First-principles data

an extra Ga atom in amorphous Ta40W35Si25 (relaxed from the largest voids, mean over sites) was studied in r2SCAN meta-GGA (remark: a learned potential made the glass), where its net Bader charge on Ga in the relaxed resting position equals -0.51 e, its volume of the Bader basin of Ga at its resting site equals 14.7 Å^3, its local magnetic moment of Ga in the relaxed position equals 0 μB and its dNN of Ga at its relaxed site equals 2.37 Å.
Within r2SCAN meta-GGA, Sn on In's site next to a vacancy of Ga in CuAu-I ordered InGaAs2 (P-4m2) (In and Ga in alternate (001) planes (the real alloy is mostly random), charge -2) is found to have a Ga Bader charge (one atom, 3.5 Å from the defect center) of 0.64 e, an In Bader charge (one atom, 3.6 Å from the defect center) of 0.67 e, an As Bader charge (one atom, 4.0 Å from the defect center) of -0.55 e, an As Bader charge (one atom, 4.5 Å from the defect center) of -0.69 e, a mean Bader charge per atom for 2 In atoms lying 4.5 Å from the defect center of 0.67 e and a mean Bader charge per atom for 2 In atoms lying 5.4 Å from the defect center of 0.67 e.
Within r2SCAN meta-GGA, one excess Ga atom in Ta₂N (P-31m) (on a N site, having kicked out the N atom) is found to have a QTAIM atomic charge q(Ga) of -1.17 e, a magnetic moment on the Ga atom of 0 μB, a trace of the relaxation volume tensor of 18.3 Å^3, a shortest Ga-Ta interatomic distance of 2.36 Å and a shortest Ga-N interatomic distance of 2.68 Å.